DFT results

Au1 In1 Zn1 (F-43m) was studied in DFT (r2SCAN), where its electrons per atom (filled shells, In 5p) equals 2.5 and its band centre from the Fermi level (filled shells, In 5p) equals -3.22 eV.

Within r2SCAN+rVV10, C16H4F10N4 (P-1) is found to have an electrons per atom (filled shells, F 2p) of 5.2 and a band centre from the valence band top (filled shells, F 2p) of -5.60 eV.

Within DFT (r2SCAN), B2 Sb1 Ti5 (I4/mcm) is found to have an electrons per atom (filled shells, Sb 5p) of 3.8 and a band centre from the Fermi level (filled shells, Sb 5p) of -3.82 eV.

IrV2S4 (C2/m) was studied in DFT (r2SCAN), where its electrons per atom (filled shells, Ir 5d) equals 7.6, its band centre from the Fermi level (filled shells, Ir 5d) equals -3.64 eV, its electrons per atom (filled shells, V 3d) equals 3.8, its band centre from the Fermi level (filled shells, V 3d) equals -2.16 eV, its electrons per atom (filled shells, S 3p) equals 4.6 and its band centre from the Fermi level (filled shells, S 3p) equals -4.61 eV.